First-principles data

According to a mean-field microkinetic model on optB88-vdW//rev-vdW-DF2 (worse than guessing on published processes), thermal ALD of Rh on Rh(111) from RhCp(CO)2, then N2H4 (doses: 10 Pa for 2 s then 100 Pa for 10 s, with 5 s purges) (remark: this model missed its lab check; the model has no sink for the precursor's carbon, so any that stays limits growth; no sign that the precursor is stable; near this end, the cycles swing, perhaps falsely, and their mean is taken) has an upper temperature limit of the ALD window (scanned from 50 to 400 °C) of 400 °C.
According to a mean-field microkinetic model on optB88-vdW//rev-vdW-DF2 (worse than guessing on published processes), two-step thermal ALD of Ru on Ru(0001) with a (DMPD)(EtCp)Ru half-cycle followed by the O₃ half-cycle (doses: 10 Pa for 2 s then 100 Pa for 10 s, with 5 s purges, dmpd: 2,4-dimethylpentadienyl) (remark: this model missed its lab check; the model has no sink for the precursor's carbon, so any that stays limits growth; no sign that the precursor is stable) has an upper temperature limit of the ALD window (scanned from 50 to 400 °C) of 400 °C.
According to a mean-field microkinetic model on rev-vdW-DF2 (worse than guessing on published processes), thermal atomic layer deposition of Ir by exposing Ir(111) to (η⁵-C₅H₅)Ir(C₂H₄)₂, O₂ and CH₃OH in that order (doses: 10 Pa for 2 s then 100 Pa for 10 s then 100 Pa for 10 s, with 5 s purges) (remark: this model missed its lab check; the model has no sink for the precursor's carbon, so any that stays limits growth; no sign that the precursor is stable; rests on which adsorbates are assumed to crowd each other; the precursor may go on decomposing, so the real window may end far lower; the film may be impure; the window has gaps; near this end, the outcome rests on a by-product's vapour pressure, which is very unsure; near this end, etching may be this functional's error) has an upper temperature limit of the ALD window (scanned from 50 to 400 °C) of 325 °C.
According to a mean-field microkinetic model on rev-vdW-DF2 (worse than guessing on published processes), two-step (AB) thermal ALD of Mo on single-crystal Mo(110), A = Mo(CH₂CHCH₂)₄, B = HCOOH (doses: 10 Pa for 2 s then 100 Pa for 10 s, with 5 s purges) (remark: this model missed its lab check; the precursor already loosens a ligand as it lands; the model has no sink for the precursor's carbon, so any that stays limits growth; no sign that the precursor is stable; saturation is unsure, as dense layers rebuild the surface; rests on which adsorbates are assumed to crowd each other; the precursor may go on decomposing, so the real window may end far lower; the film may be impure) has an upper temperature limit of the ALD window (scanned from 50 to 400 °C) of 400 °C.